| Compound | Case | Theory | Remark | per-cell infrared absorption intensity summed over x and y in the surface plane [km/mol] |
|---|---|---|---|---|
| otherwise H-passivated Si(001)-(2×1) surface | band of the antisymmetric B-H stretch of BH2 bonded to two Si (one mode per cell) at the reacting site after the step B2H6(g) → BH3* + BH3(g) (at the two atoms of one dimer (bare Si and bare Si)), in-plane cell area of 2.4 nm² | GGA-PBEsol | not checked against measurements; the product may have lower forms; rough, from few k-points | 42 |